Calculated properties

According to MEAM (force field), Fe3Mn (space group No. 187) has a mean atomic volume of 12 A^3/atom.
At the r2SCAN level, a thin film exposing the (110) face of Co2MnSi (approximately 8 Å thick) shows a net spin moment of 1.3 Bohr magnetons per atom.
According to PBE+D3(BJ), GaAlIn4Se3S3 (space group No. 8) has a mean atomic volume of 24 A^3/atom.
At the r2SCAN level, NaSbTeSe (space group No. 10) shows a heat of formation of -0.6 eV atom⁻¹.